DFT results

We ran RPBE on the (011) surface of La3Mn4Sn4 (space group Immm) (remark: on (011), with the saddle 0.10 eV below the gas) and found that its RPBE activation energy for H2O dissociation from the gas phase is 0.00 eV.

We ran DFT (PBEsol) on Ca3Au3In(511) surface (space group No. 62) and found that its WF is 3.34 eV.

We ran the study of adsorption in HSE06+D4 (starting from r²SCAN's structures) on ZrRhCu2(112) surface (space group No. 139) and found that its HSE06-D4 E_ad of H is -0.83 eV.

We ran the study of doping limits (r²SCAN+rVV10, against HSE06's band edges) on Hg2ZnTe3 (space group Cc) and found that its CBM energy minus n-type Fermi-level pinning energy is -0.21 eV and its VBM-referenced Fermi energy at the hole-doping limit is -0.48 eV.

When Nb3N(011) surface (space group No. 62) is calculated with DFT (r2SCAN), the surface energy σ is 2.74 J m-2.

When Pr3HoO6(110) surface (space group No. 206) is calculated with DFT (r2SCAN), the surface energy σ is 1.13 J m-2.

We ran DFT (r2SCAN) on Hf2AuAl3(10-14) surface (space group No. 166) and found that its WF is 4.32 eV.

When the (211) surface of Al2SbP (space group I-42d) is calculated with r²SCAN+rVV10, the surface energy σ is 1.01 J m-2.

When FeAs2O6 (space group No. 162) is calculated with hybrid DFT (HSE06), the calculated direct band gap is 2.40 eV.

When Fe6RhAl (space group No. 123) is calculated with DFT (r2SCAN), the bulk modulus B_0 is 174 GPa.

We ran DFT (r2SCAN) on Ac4Pt3Te (space group No. 38) (elements: metals) and found that its minimum swap energy ΔE_swap over pairs of unlike atoms is -0.05 eV.

When SrPt2As2(30-2) surface (space group No. 14) is calculated with RPBE, the E_ad of O using RPBE is 0.292 eV, the adsorption energy of OOH calculated with the RPBE functional is 2.66 eV and the relative adsorption energy E_ad(O) − E_ad(OOH) at the RPBE level is -2.36 eV.

When MgAl2SiN4 (space group Pmn21) is calculated with hybrid DFT (HSE06), the formation enthalpy is -1.38 eV/atom.

When BaRhSb2 (space group No. 63) is calculated with r²SCAN+rVV10, the specific surface energy of the easiest face in its most favourable termination is 0.65 J m-2.

When Sr2BiFeSe5 (space group No. 62) is calculated with r²SCAN+rVV10, the bulk modulus B_0 is 39 GPa.

When Mg2O(SO4) (space group No. 12) is calculated with r²SCAN+rVV10, the bulk modulus B_0 is 63 GPa.

When Cs3ErTe3 (space group C2/m) is calculated with DFT (r2SCAN), the formation enthalpy is -1.45 eV/atom.

When Y2Co3Si5(010) surface (space group No. 15) is calculated with DFT (r2SCAN), the WF is 3.95 eV.

When Ca18Ga17SbSe18S27 (space group P3m1) is calculated with vdW-DF-cx, the ρ is 3.66 g/cm3 and the E_compound − E_competing phases is 46 meV atom⁻¹.

We ran DFT (r2SCAN) on Rb3ScV2O8(01-12) surface (space group No. 164) and found that its surface energy σ is 0.46 J m-2.

We ran r²SCAN+D4 on the (100) surface of Sb(TeO3)Cl (space group Pnma) and found that its VBM depth below vacuum is 6.63 eV.

We ran DFT (r2SCAN) on InGaTe (space group No. 11) and found that its magnetic moment is 0.00 Bohr magnetons per atom.

When La2TaN3 (space group No. 71) is calculated with DFT (r2SCAN), the bulk modulus B_0 is 156 GPa.

We ran r²SCAN+rVV10 on BaMgSi (space group No. 62) and found that its magnetic moment is 0.00 Bohr magnetons per atom.

When Ag2CdSnTe4 (space group No. 82) (carriers: holes) is calculated with hybrid DFT (HSE06), the minimum effective mass of holes over all directions at the HSE06 level is 0.43 m0, the largest principal hole effective mass (HSE06) is 0.52 m0, the assured DOS mass m_d* for holes from HSE06 is 0.45 m0, the valence band complexity factor N_v*K* from HSE06 is 0.9, the assured p-type complexity factor at the HSE06 level is 0.9 and the minimum same-k energy spacing between the topmost valence band and the next near the valence band maximum in HSE06 is 0.04 eV.

We ran DFT (r2SCAN) on Fe3Ir (space group No. 225) and found that its formation enthalpy is -0.16 eV/atom.

We ran DFT (r2SCAN) on TiTa3 (space group Fm-3m) and found that its shear modulus G is 44 GPa and its Young's modulus E is 122 GPa.

When Fe2Co3Ge (space group No. 71) is calculated with DFT (r2SCAN), the mean atomic volume is 11.6 Å3/atom.

When In16SnGe7Te32 (space group No. 82) is calculated with HSEsol, the magnetic moment is 0.00 Bohr magnetons per atom.

We ran hybrid DFT (HSE06) on PtHf12Sn3O32 (space group No. 5) and found that its calculated band gap is 4.21 eV.

When K2Cu5Te5 (space group No. 63) is calculated with DFT (r2SCAN), the weighted surface energy of the Wulff shape is 0.25 J m-2, the percentage area of the main crystallographic form in the equilibrium habit is 42 %, the flatness of the equilibrium crystal habit is 1.22, the Wulff shape elongation is 1.19, the sphericity (Wulff construction) is 0.87 and the formation energy ΔE_f for a 5 nm crystallite is -0.382 eV/atom.

When Ca3Pt2 (space group No. 148) is calculated with r²SCAN+rVV10, the ρ is 6.90 g/cm3, the E_compound − E_competing phases is -24 meV atom⁻¹, the cohesive energy is 4.64 eV/atom and the total DOS at the Fermi energy is 0.37 per eV per atom.